Calculated properties

* a-SiO<sub>2</sub> slab with 4.1 surface OH per nm², reaction [C8H18O3P]* + Mo(CO)6 → [C8H18O3P]Mo(CO)5* + CO at a full inhibitor layer of octylphosphonic acid (bound by OctPO3H2 + OH* → PC8H18O3* + H2O; 4.1 per nm²), less one molecule per cell,, A = 1.45 nm², P = 10 Pa: transition-state theory on r2SCAN+rVV10 (remark: not checked against measurements; an unconfirmed saddle; one patch of a glass that a learned potential made; the reference layer relaxed to a lower form; the slab has a lower form; with estimated vibrations) Arrhenius activation energy of the reaction from the adsorbed state (250 °C) 1.84 eV, log10 of the prefactor of the reaction from the adsorbed state in s⁻¹ (250 °C) 12.1, log10 of the rate constant of the reaction from the adsorbed state in s⁻¹ (250 °C) -5.7, log10 of the reverse rate constant in s⁻¹ (250 °C) 9.4, log10 of the reaction probability per collision (250 °C) -18.6
* clean TiN(100), reaction [C4H9S]* + MoO2Br2 → Br* + [C4H9S]MoO2Br* at a full inhibitor layer of butanethiol (bound by BuSH → C4H9S* + ½ H2; 5.6 per nm²), less one molecule per cell,, A = 1.78 nm², P = 10 Pa: transition-state theory on r2SCAN+rVV10 (remark: not checked against measurements; a higher saddle may lie on the way; from a constrained structure, not a true saddle; its electronic state is in doubt; the reference layer relaxed to a lower form; the top is only an upper limit; the top may be a constrained point on the way into the layer; the top of the way in, as none of the reaction's own was located; with estimated vibrations) Arrhenius activation energy of the reaction from the adsorbed state (400 °C) 0.18 eV, log10 of the prefactor of the reaction from the adsorbed state in s⁻¹ (400 °C) 11.1, log10 of the rate constant of the reaction from the adsorbed state in s⁻¹ (400 °C) 9.8, log10 of the forward rate per site in s⁻¹, ignoring the reverse reaction (400 °C) -0.7
* amorphous HfO2 with 6.7 OH per nm², reaction O-H* + Hf(NMe2)4 → O-Hf(NMe2)3* + HNMe2 (Hf(NMe2)4 = tetrakis(dimethylamido)hafnium) at a full inhibitor layer of (3-aminopropyl)triethoxysilane (bound by APTES + H* → SiC7H18NO2* + C2H6O; 1.7 per nm²), less one molecule per cell,, 1.19 nm² cell, gas at 10 Pa: transition-state theory on optB88-vdW//r2SCAN+rVV10 (remark: not checked against measurements; one patch of a glass that a learned potential made; the reference layer relaxed to a lower form; with estimated vibrations) Arrhenius activation energy of the reaction from the adsorbed state (250 °C) 0.33 eV, log10 of the rate constant of the reaction from the adsorbed state in s⁻¹ (250 °C) 10.0, log10 of the reverse rate constant in s⁻¹ (250 °C) 8.4, log10 of the reaction probability per collision (250 °C) 0.0
* pristine Cu(111), reaction Ru(tmm)(CO)3 → Ru(tmm)(CO)2* + CO* (Ru(tmm)(CO)3 = tricarbonyl(trimethylenemethane)ruthenium) at a full inhibitor layer of 1,3-diisopropylimidazol-2-ylidene (bound by IiPr → IiPr*; 1.3 per nm²), A = 1.48 nm², P = 10 Pa: transition-state theory on r2SCAN+rVV10 (remark: not checked against measurements; from a constrained structure, not a true saddle; the inhibitors move aside, over an unknown barrier; the top may be a constrained point on the way into the layer; with estimated vibrations) Arrhenius activation energy of the reaction from the adsorbed state (250 °C) 0.81 eV, log10 of the prefactor of the reaction from the adsorbed state in s⁻¹ (250 °C) 12.1, log10 of the rate constant of the reaction from the adsorbed state in s⁻¹ (250 °C) 4.2, log10 of the reverse rate constant in s⁻¹ (250 °C) 2.0, log10 of the forward rate per site in s⁻¹, ignoring the reverse reaction (250 °C) -5.6